DFT results

SmCo2B2 (samarium cobalt boride) (I4/mmm), (101) surface, 6.6 Å film / DFT (PBEsol) / surface energy γ: 2.47 J m-2
HfPtGe (hafnium platinum germanide) (Pnma), (001) surface, 19.1 Å film / PET-OMAD-S (machine-learned potential) / surface energy γ: 2.09 J m-2
ZrNiGe (zirconium nickel germanide) (P63mc), (11-20) surface, 8.1 Å film / SevenNet-0 (machine-learned potential) / surface energy γ: 1.66 J m-2
Ga3NP2 (Imm2), (010) surface, 16.4 Å film / DFT (PBEsol) / surface energy γ: 0.89 J m-2